{"formula": "β-Ga2O3", "sg": "C2/m", "case": "S on O's site, threefold (two octahedral Ga neighbors) O site, charge +2, S relaxed off the site", "xc": "GGA-PBEsol", "on-site force constant of S along the softest direction [eV/Å²]": 9.6, "on-site force constant of S along the intermediate principal axis [eV/Å²]": 18.3, "on-site force constant of S along the stiffest direction [eV/Å²]": 23.6}